Task: estimate the HSE06 result for Au2Cs3I (P4/mmm, No. 123).
Answer: calculated E_g (direct) 2.611 eV

Q: What does HSE06 give for SnGe2Si5 (P-42m) (+2% uniaxial strain along [001])?
A: The calculated E_g (direct) is 0.758 eV.

Task: estimate the sX-LDA result for In3Al2P4As (R3m) (on the lattice of Ga3Al2P4As).
Answer: calculated E_g (direct) 2.092 eV

Task: estimate the r2SCAN50 result for Ga5InAs3Sb3 (P3m1, No. 156) (+2.4% biaxial strain in the (0001) plane).
Answer: calculated E_g (direct) 2.204 eV, elastic strain energy 14.92 meV per atom and average in-plane stress (σ_xx + σ_yy)/2 (tensile > 0) 3.684 GPa

Q: What does HSE06+D3(BJ) give for Ge2SSe3 (Cm) (-3.6% biaxial strain in the (001) plane, other dimensions held)?
A: The calculated E_g (direct) is 2.008 eV, the elastic strain energy is 16.72 meV per atom and the average in-plane stress (σ_xx + σ_yy)/2 (tensile > 0) is -3.002 GPa.

Task: estimate the HSE06 result for B2PSb (R3m, No. 160) (+1.5% biaxial strain in the (0001) plane).
Answer: calculated E_g (direct) 2.009 eV

Q: What does DD-r2SCANH give for ZrHf2SSe5 (Cm, No. 8) (-2% biaxial strain in the (001) plane)?
A: The calculated E_g (direct) is 2.006 eV.

Q: What does mBEEF give for ScSb3Se2Te4 (R3m, No. 160)?
A: The calculated E_g (direct) is 0.353 eV.

Q: What does r2SCAN give for CdHgSTe (Pmm2) (-0.8% biaxial strain in the (001) plane) (remark: doubtful: the gap is so narrow that the bands may be crossed or inverted)?
A: The calculated E_g (direct) is 0.048 eV.

Task: estimate the HSE06 result for Mg2SiSe4 (Fd-3m, No. 227) (at 1.5 GPa).
Answer: calculated E_g (direct) 1.059 eV

Q: What does evGW0@r2SCAN give for SnCaTe2 (R-3m, No. 166)?
A: The calculated E_g (direct) is 1.621 eV.

Q: What does r2SCANh give for Sn3GeS2Se6 (P3m1) (+1.6% biaxial strain in the (0001) plane)?
A: The calculated E_g (direct) is 1.200 eV.

Q: What does SCAN0 give for AlLaTe2 (Pm, No. 6)?
A: The calculated E_g (direct) is 1.625 eV.

Task: estimate the evGW@r2SCAN result for CuLi4NBrCl (Imm2, No. 44) (-1% biaxial strain in the (010) plane).
Answer: calculated E_g (direct) 2.624 eV

Q: What does HISS give for Pb4CdS3Se2 (I4mm) (+2.25% biaxial strain in the (110) plane)?
A: The calculated E_g (direct) is 1.416 eV, the elastic strain energy is 8.644 meV per atom and the average in-plane stress (σ_xx + σ_yy)/2 (tensile > 0) is 2.097 GPa.

Task: estimate the PBEsol result for IrKS2 (P63/mmc, No. 194).
Answer: calculated E_g (direct) 1.224 eV